crystal; symmetry; system; functional; result
Hf3AlN; Cmcm; F-on-N substitution (FN), on 1 of 6 sublattice sites; HSE06 hybrid DFT; density of states within about 0.4 eV of the Fermi level 0.388 states/eV per atom
Sc2N; I41/amd; (001) facet, 11.8 Å thick film; DFT (PBEsol); work function 2.83 eV